DFT results

tetragonal ZrTaC2 (#123) by PBEsol -> lattice constant a 3.218 Å, lattice constant c 4.525 Å, density 10.49 g/cm³, mean distance to the nearest neighbour 2.263 Å
orthorhombic YHf2V (#25) by PBE -> lattice constant a 3.324 Å, lattice constant b 4.906 Å, lattice constant c 5.498 Å, density 9.202 g/cm³, mean distance to the nearest neighbour 3.030 Å
δ′-LiAl3 (#221) by r²SCAN -> lattice constant a 4.001 Å, density 2.279 g/cm³, mean distance to the nearest neighbour 2.829 Å; vs measured: a = 4.01 Å (δ' (L12))
Li3FeCo2O6 (C2/m) by PBE+U -> lattice constant a 12.68 Å, lattice constant b 2.880 Å, lattice constant c 5.823 Å, β of the conventional cell 104.5 °
MoRuSi (P-62m) by PBE -> lattice constant a 6.194 Å, lattice constant c 3.847 Å, density 8.772 g/cm³, mean distance to the nearest neighbour 2.460 Å
Sb2S2Te (I4/mmm), at 2 GPa by PBEsol -> lattice constant a 4.420 Å, lattice constant c 12.19 Å, density 6.070 g/cm³, mean distance to the nearest neighbour 2.808 Å, shortest distance from Sb to its first shell of neighbours 2.629 Å, longest distance from Sb to its first shell of neighbours 2.629 Å
cubic NaLiMn4S8 (#216), pressurized to 10 GPa by PBEsol -> lattice constant a 9.557 Å, density 3.852 g/cm³, mean distance to the nearest neighbour 2.252 Å, shortest distance from S to its first shell of neighbours 2.228 Å, longest distance from S to its first shell of neighbours 2.351 Å, change in volume -10.06 %
trigonal MgZn2O3 (#156), P3m1 ordered phase, 17% dissimilar pairs by PBE -> lattice constant a 3.294 Å, lattice constant c 15.75 Å, density 4.559 g/cm³, mean distance to the nearest neighbour 1.998 Å